DFT results

Q: What does GGA-PBEsol give for Ba$_{3}$ZrAl$_{2}$O$_{9}$ (#164)?
A: The formation energy is -2.86 eV per atom.

Task: estimate the HSE result for Cu$_{5}$AgSi (#123).
Answer: formation energy 0.08 eV per atom

Task: estimate the PBEsol+D3 result for CaGeF6 (R-3m).
Answer: formation energy -3.09 eV per atom

Q: What does GGA-PBEsol give for Ta3Nb3C4 (Amm2)?
A: The formation energy is -0.25 eV per atom.

Q: What does rev-vdW-DF2 give for Ti$_{3}$MoGe$_{2}$ (#164) (remark: doubtful: it includes the strain energy of another functional's geometry)?
A: The formation energy is -0.48 eV per atom.

Q: What does r²SCAN give for ordered AgAlSe$_{1.5}$S$_{0.5}$ (#5)?
A: The formation energy is -0.79 eV per atom.

Task: estimate the r²SCAN result for Sn3Si11 (I-4m2).
Answer: formation energy 0.11 eV per atom

Q: What does GGA-PBEsol give for ordered K$_{0.5}$Na$_{0.5}$LiS (#99)?
A: The formation energy is -1.22 eV per atom.

Task: estimate the optB86b-vdW result for Fr2WOCl5 (I4mm) (remark: doubtful: it includes the strain energy of another functional's geometry).
Answer: formation energy -1.77 eV per atom

Q: What does SOGGA give for BSi$_{2}$As (#122)?
A: The formation energy is -0.06 eV per atom.

Task: estimate the HSE result for Au$_{2}$NiSn (#123) (remark: doubtful: it includes the strain energy of another functional's geometry).
Answer: formation energy 0.01 eV per atom

Task: estimate the MACE-MPA-0 (machine-learned potential) result for Na$_{3}$Ca$_{3}$P$_{2}$Sb (#189).
Answer: formation energy -0.75 eV per atom

Task: estimate the r²SCAN result for ordered In$_{0.5}$Ga$_{0.5}$S (#46).
Answer: formation energy -0.68 eV per atom

Task: estimate the HSE result for W$_{8}$Al$_{3}$B (#89).
Answer: formation energy 0.14 eV per atom

Task: estimate the PET-OMat-S (machine-learned potential) result for TiPd$_{6}$In (#123).
Answer: formation energy -0.58 eV per atom

Task: estimate the LDA result for TiRh (#65) (remark: doubtful: it includes the strain energy of another functional's geometry).
Answer: formation energy -0.78 eV per atom
Experiment gives TiRh (phase not stated) a formation enthalpy of -143 kJ/mol (calorimetry at 1400 K, high-temperature mixing calorimetry).

Q: What does WC give for CdAl$_{4}$Sb$_{4}$S (#160)?
A: The formation energy is -0.28 eV per atom.

Q: What does SevenNet-l3i5 (machine-learned potential) give for BaGa$_{2}$B$_{2}$O$_{7}$ (#155)?
A: The formation energy is -2.33 eV per atom.

Q: What does revTPSS give for TiCuAl2 (P4/mmm)?
A: The formation energy is -0.39 eV per atom.

Task: estimate the optB88-vdW result for ordered Mg$_{2}$CuSn$_{0.5}$Ge$_{0.5}$ (#187) (remark: doubtful: it includes the strain energy of another functional's geometry).
Answer: formation energy -0.02 eV per atom

Task: estimate the r²SCAN result for TiV$_{2}$C$_{2}$ (#166).
Answer: formation energy -0.78 eV per atom

Task: estimate the BEEF-vdW result for YHfPt$_{4}$Ga$_{2}$ (#187).
Answer: formation energy -0.96 eV per atom

Task: estimate the r²SCAN result for ordered In$_{0.2}$Al$_{0.8}$P$_{0.8}$As$_{0.2}$ (#160).
Answer: formation energy -0.63 eV per atom

Q: What does r²SCAN give for CdSc$_{2}$SeTe$_{3}$ (#1)?
A: The formation energy is -1.08 eV per atom.